First-principles data

Q: What does r2SCAN+D3(BJ) give for sulfur-site chlorine (ClS) (site 3 of 6) in Sn₃TiS₆Te₂ in #156 (1 in every 24 substituted) (remark: doubtful)?
A: The N(E) within ~0.4 eV of E_F is 0.327 states/eV per atom.

Task: estimate the r2SCAN+rVV10 result for AlPd₂Sc₄(0001) in #166 (7.3-Å-thick slab) (remark: doubtful: it includes the strain energy of another functional's geometry).
Answer: γ_surf 1.1 J/m2

Task: estimate the DFT (PBEsol) result for CeS₂ in #129.
Answer: N(E) within ~0.4 eV of E_F 2.786 states/eV per atom

Task: estimate the HSE06 hybrid DFT result for ordered Ba₀.₅Sr₀.₅Ge in #26.
Answer: N(E) within ~0.2 eV of E_F 0.212 states/eV per atom